DFT results

1. Hg$_{3}$Cd$_{2}$Te$_{5}$(100) surface (space group Imm2, #44), 9.2 Å film: HSE06 hybrid DFT calculated band gap 1.6 eV